First-principles data

Within PBEsol, Ag2Ni3In (R-3m) (remark: doubtful) is found to have a phonon-limited basal-plane resistivity at 300 K of 20.27 μΩ·cm.
ZrTa2SiC2 (P63mc) (on the lattice of ZrTa2AlC2) was studied in r2SCAN, where its phonon-limited basal-plane resistivity at 300 K equals 76.42 μΩ·cm, its ρc (phonon-limited, 300 K) equals 94.15 μΩ·cm, its electron-phonon mass enhancement parameter λ equals 0.997 and its electronic mean free path at T = 300 K equals 2.470 nm.
Within PBEsol, Hf2Se (P63/mmc) is found to have a phonon-limited basal-plane resistivity at 300 K of 43.11 μΩ·cm, a ρc (phonon-limited, 300 K) of 130.5 μΩ·cm, an electron-phonon mass enhancement parameter λ of 0.264 and an electronic mean free path at T = 300 K of 5.246 nm.
Within r2SCAN, B4N3As (P3m1) (+1.2% biaxial strain in the (0001) plane) is found to have a phonon-limited basal-plane resistivity at 300 K of 47.55 μΩ·cm, a ρc (phonon-limited, 300 K) of 109.6 μΩ·cm, an electron-phonon mass enhancement parameter λ of 0.502 and an electronic mean free path at T = 300 K of 7.149 nm.
Ta₄W₃ (P6/mmm, hexagonal) was studied in r2SCAN, where its phonon-limited basal-plane resistivity at 300 K equals 39.39 μΩ·cm, its ρc (phonon-limited, 300 K) equals 28.12 μΩ·cm, its electron-phonon mass enhancement parameter λ equals 0.668 and its electronic mean free path at T = 300 K equals 5.353 nm.
TiZnGa₂ (P4/mmm, tetragonal) was studied in PBEsol, where its phonon-limited basal-plane resistivity at 300 K equals 7.815 μΩ·cm, its ρc (phonon-limited, 300 K) equals 7.015 μΩ·cm, its electron-phonon mass enhancement parameter λ equals 0.174 and its electronic mean free path at T = 300 K equals 19.02 nm.
Y₂ScCu (P4mm, tetragonal) was studied in r2SCAN (remark: doubtful), where its phonon-limited basal-plane resistivity at 300 K equals 94.32 μΩ·cm, its ρc (phonon-limited, 300 K) equals 306.4 μΩ·cm, its electron-phonon mass enhancement parameter λ equals 1.084 and its electronic mean free path at T = 300 K equals 1.283 nm.
CaIrGaZn (R3m) was studied in r2SCAN, where its phonon-limited basal-plane resistivity at 300 K equals 21.18 μΩ·cm, its ρc (phonon-limited, 300 K) equals 171.5 μΩ·cm, its electron-phonon mass enhancement parameter λ equals 0.578 and its electronic mean free path at T = 300 K equals 5.208 nm.
TiNbGaC (P6̄m2, hexagonal) was studied in r2SCAN, where its phonon-limited basal-plane resistivity at 300 K equals 26.75 μΩ·cm, its ρc (phonon-limited, 300 K) equals 46.20 μΩ·cm, its electron-phonon mass enhancement parameter λ equals 0.250 and its electronic mean free path at T = 300 K equals 7.712 nm.
ZrTiBSe (R3m, rhombohedral) was studied in r2SCAN, where its phonon-limited basal-plane resistivity at 300 K equals 30.82 μΩ·cm, its ρc (phonon-limited, 300 K) equals 116.0 μΩ·cm, its electron-phonon mass enhancement parameter λ equals 0.417 and its electronic mean free path at T = 300 K equals 4.166 nm.
Within r2SCAN, TiRh₂Al₃ (P4/mmm, tetragonal) is found to have a phonon-limited basal-plane resistivity at 300 K of 17.55 μΩ·cm, a ρc (phonon-limited, 300 K) of 19.73 μΩ·cm, an electron-phonon mass enhancement parameter λ of 0.225 and an electronic mean free path at T = 300 K of 10.64 nm.
Within r2SCAN, YPd2Al3 (P6/mmm) is found to have a phonon-limited basal-plane resistivity at 300 K of 17.65 μΩ·cm, a ρc (phonon-limited, 300 K) of 10.77 μΩ·cm, an electron-phonon mass enhancement parameter λ of 0.415 and an electronic mean free path at T = 300 K of 10.56 nm.